DFT results

Calculations on MoReS4 (space group Pmma) with PBE+D3(BJ) yield a calculated Eg of 0.00 eV.